## VSb$_2$ (space group Pnnm)
DFT-r2SCAN results
density: 6.79 g/cm³
energy above competing phases: 47 meV/atom
cohesive energy: 3.39 eV/atom
states at Fermi level: 0.74 per eV per atom

## SrNaAs (space group P$\bar{6}$2m)
r2SCAN+rVV10 results
formation energy: -1.07 eV per atom

## Al$_4$Ni$_4$La$_8$I$_3$ (space group P$\bar{6}$m2)
DFT-r2SCAN results
density: 5.23 g/cm³
energy above competing phases: 49 meV/atom
cohesive energy: 4.30 eV/atom
states at Fermi level: 0.61 per eV per atom

## Lu$_3$O$_4$Cl (space group Cm)
DFT-HSE06 results
formation energy: -3.41 eV per atom

## MnLiRbO$_2$ (space group I$\bar{4}$m2), element: Mn
PBEsol+U+V (U and V by linear response) results
largest moment of an atom by PBEsol+U+V: 3.90 μB

## K2CoSe2 (space group Ibam)
r2SCAN+rVV10 results
density: 3.48 g/cm³
energy above competing phases: -55 meV/atom
cohesive energy: 3.44 eV/atom

## NpAsTe (space group P2$_1$/m)
DFT-r2SCAN results
net magnetic moment: 0.00 μB per atom

## Na2Mn2OS2 (space group I4/mmm)
DFT-r2SCAN results
formation energy: -1.43 eV per atom

## Na2Si2O5 (space group C2)
DFT-HSE06 results
computed band gap: 5.77 eV

## TiHfSe$_4$ (space group P2/m)
r2SCAN+rVV10 results
density: 6.34 g/cm³
energy above competing phases: 15 meV/atom
cohesive energy: 5.14 eV/atom

## Pt$_2$IrHf (space group R$\bar{3}$m)
DFT-r2SCAN results
volume: 15.8 Å³ per atom

## AlLi$_3$S$_3$ (space group C2)
r2SCAN+rVV10 results
net magnetic moment: 0.00 μB per atom

## LuRbSe$_2$ (space group R$\bar{3}$m)
DFT-HSE06 results
computed band gap: 2.77 eV

## SnRaSe$_2$ (space group Cm)
vdW-DF-cx results
density: 6.54 g/cm³
energy above competing phases: -4 meV/atom

## PbMg$_5$ (space group R$\bar{3}$m)
DFT-r2SCAN results
density: 3.73 g/cm³
energy above competing phases: 72 meV/atom
cohesive energy: 1.91 eV/atom
states at Fermi level: 0.36 per eV per atom

## VF$_3$ (space group P6/mmm)
r2SCAN+U results
formation energy: -3.18 eV per atom
experimental value: VF3 (R-3c): formation enthalpy = -319 kcal/mol, or -3.46 eV/atom (298 K)